Formula; Case; Functional; Remark; Stable charge state throughout the Ge band gap [e]
Ge dangling bond (backed by two O and one Ge) with B in place of the Ge near the interface of GeO2 on Ge(001) (model 2); 1.2 Å into the amorphous GeO2 from interface 1; HISS; "one site in one model; shallow levels aren't counted"; 0.00